{"compound": "hexagonal InIrZr", "space_group": "No. 189", "system": "(30-32) surface plane", "method": "DFT (r2SCAN)", "work function [eV]": 4.14}
{"compound": "rhombohedral RhScSr3O6", "space_group": "No. 167", "method": "DFT (r2SCAN)", "cell volume per atom [Å³ per atom]": 13.6}
{"compound": "tetragonal Li2Ge3B12", "space_group": "No. 131", "method": "hybrid DFT (HSE06)", "calculated energy band gap [eV]": 0.49}
{"compound": "β-AlGaO3", "method": "DFT (r2SCAN)", "splitting between the lowest and next conduction bands at the conduction band minimum [eV]": 2.31, "minimum splitting between the top two valence bands near the VBM [eV]": 0.32, "mh* along the lightest direction [m0]": 2.16, "hole effective mass in the heaviest direction [m0]": 6.71, "depth of the highest opposite-spin valence state below the valence band maximum [eV]": 0.00, "VB1–VB2 splitting at the VBM [eV]": 0.68}